B3LYP-D4/C-PCM run on TS3 for Sn–O bond cleavage in Sn(OH)3-OSn(OH)3 (SnO2 cluster model) by aqueous HF2⁻, 4 further explicit waters, etchant at 1 mol/L, a path on which the metal first binds the new group; at this point: Sn-O breaks finished: Sn–O distance to the leaving group = 3.142 Å, magnitude of the unstable-mode frequency = 54 1/cm